First-principles data

Calculations on Li_Ga in wurtzite gallium nitride (charge +1, spin 3/2, about Cs symmetry, nucleus: Ga with 4 N at 1.93 to 1.95 Å, 1.95 Å from the atom with the most spin) with HSE (remark: a lower, rearranged state exists; the ground state is unsure) yield a quadrupole coupling eQVzz/h of ⁶⁹Ga of 14.6 MHz, a field-gradient asymmetry η of 0.34, a net spin on the atom (in its Voronoi cell) of -0.007 electrons, a net s spin on the atom (in its PAW sphere) of -0.005 electrons, a net p spin on the atom (in its PAW sphere) of -0.011 electrons and a net d spin on the atom (in its PAW sphere) of 0.008 electrons.

With PBEsol on HSE06 geometries, we obtain for P_O in monoclinic gallium oxide (charge 0, spin 1/2, on the O site with 3 Ga at a mean 1.91 Å, about Cs symmetry, nucleus: Ga with 4 O at 1.84 to 1.87 Å, 3.06 Å from the atom with the most spin, mean of 2 alike) (remark: this charge is never the stable one) a quadrupole coupling eQVzz/h of ⁶⁹Ga of 18.1 MHz and a net spin on the atom (in its Voronoi cell) of 0.011 electrons.